DFT results

polar orthorhombic Hf0.5Zr0.5O2 (space group 29) with a cation-site Ge fraction of 9.38%, at zero stress, one Zr15Hf14Ge3O64 SQS realization, spatially uniform switching, roles of polar and spacer layers exchanged by r2SCAN meta-GGA (remark: the same calculation in r2SCAN+rVV10 missed its lab check; another path to the same state is lower; real films switch at far lower fields) -> forward intrinsic coercive field (maximum-slope estimate from the switching path) 4.9 MV/cm, ideal coercive field from the steepest point of the switching energy profile, backward 6.0 MV/cm
polar orthorhombic (Pca21) ZrO2 with Gd on 6.25% of the cation sites and compensating vacancies on 1.56% of the O sites, (001) film at +3% biaxial strain, one quasi-random Zr30Gd2O63 cell, uniform polarization reversal with the polar and spacer layers swapping roles by r2SCAN+rVV10 (remark: this method missed its lab check; the path passes a structure below both polar states; real films switch at far lower fields) -> forward intrinsic coercive field (maximum-slope estimate from the switching path) 20.1 MV/cm, ideal coercive field from the steepest point of the switching energy profile, backward 31.7 MV/cm
polar orthorhombic (Pca21) ZrO2 with Y on 6.25% of the cation sites and compensating vacancies on 1.56% of the O sites, stress-free, one quasi-random Zr30Y2O63 cell, uniform polarization reversal with oxygen crossing the cation planes, through Pbcm by r2SCAN meta-GGA (remark: the same calculation in r2SCAN+rVV10 missed its lab check; real films switch at far lower fields) -> forward intrinsic coercive field (maximum-slope estimate from the switching path) 15.9 MV/cm, ideal coercive field from the steepest point of the switching energy profile, backward 15.1 MV/cm
polar orthorhombic (Pca21) HfO2 with Ta on 6.25% of the cation sites and N on 3.12% of the anion sites, stress-free, one quasi-random Hf30Ta2O62N2 cell, uniform polarization reversal with the polar and spacer layers swapping roles by DFT-LDA (remark: the same calculation in r2SCAN+rVV10 missed its lab check; real films switch at far lower fields) -> forward intrinsic coercive field (maximum-slope estimate from the switching path) 18.8 MV/cm, ideal coercive field from the steepest point of the switching energy profile, backward 18.9 MV/cm
polar o-ZrO2 with 3.12% of the cations replaced by Ca and 1.56% of the O sites left vacant as compensation, +2% biaxially strained (111) film, disorder represented by a single Zr31CaO63 SQS, concerted polarization flip along the tetragonal pathway by DFT (PBEsol) (remark: the same calculation in r2SCAN+rVV10 missed its lab check; real films switch at far lower fields) -> forward intrinsic coercive field (maximum-slope estimate from the switching path) 5.7 MV/cm, ideal coercive field from the steepest point of the switching energy profile, backward 3.4 MV/cm
polar o-ZrO2 with 18.8% of the cations replaced by Bi and 4.69% of the O sites left vacant as compensation, zero stress, single Zr26Bi6O61 SQS, homogeneous polarization switching via Pbcm, O ions crossing the cation planes by r2SCAN+rVV10 (remark: this method missed its lab check; a more distorted form of the stress-free polar phase is lower; real films switch at far lower fields) -> forward intrinsic coercive field (maximum-slope estimate from the switching path) 15.5 MV/cm, ideal coercive field from the steepest point of the switching energy profile, backward 10.5 MV/cm
polar orthorhombic (Pca21) ZrO2 with Ce on 6.25% of the cation sites, (111) film at -2% biaxial strain, one quasi-random Zr30Ce2O64 cell, uniform polarization reversal with the polar and spacer layers swapping roles by r2SCAN+rVV10 (remark: this method missed its lab check; real films switch at far lower fields) -> forward intrinsic coercive field (maximum-slope estimate from the switching path) 6.4 MV/cm, ideal coercive field from the steepest point of the switching energy profile, backward 6.4 MV/cm
ZrO2 in the polar orthorhombic Pca2_1 structure with Y replacing 6.25% and Ce replacing 3.12% of the cations, charge-balanced by vacancies on 1.56% of the O sites, stress-free, single Zr29Y2CeO63 special quasirandom structure, collective polarization reversal through the nonpolar tetragonal intermediate by DFT-LDA (remark: the same calculation in r2SCAN+rVV10 missed its lab check; real films switch at far lower fields) -> forward intrinsic coercive field (maximum-slope estimate from the switching path) 8.3 MV/cm, ideal coercive field from the steepest point of the switching energy profile, backward 8.1 MV/cm